Calculated properties

Compound, Space group, Functional, Result
Mg₄HfN₄, P-1, G₀W₀@r²SCAN, electron energy at the onset of rapid impact ionization from G0W0 7.8 eV; hole energy at the onset of rapid impact ionization from G₀W₀ 12.3 eV; hot-electron lifetime 15 eV above the conduction band edge (G0W0) 0.80 fs; calculated G0W0 quasiparticle gap used in the ionisation rate calculation 2.65 eV
Ba₃Si₄H₂, C2/c, G₀W₀@r²SCAN, electron energy at the onset of rapid impact ionization from G0W0 3.9 eV; hole energy at the onset of rapid impact ionization from G₀W₀ 3.9 eV; hot-electron lifetime 15 eV above the conduction band edge (G0W0) 0.37 fs; calculated G0W0 quasiparticle gap used in the ionisation rate calculation 1.51 eV
Fe2Se3S, Pmn21, G₀W₀@r²SCAN, electron energy at the onset of rapid impact ionization from G0W0 2.2 eV; calculated G0W0 quasiparticle gap used in the ionisation rate calculation 0.94 eV; hole energy at the onset of rapid impact ionization from G₀W₀ 2.8 eV; hot-electron lifetime 15 eV above the conduction band edge (G0W0) 0.51 fs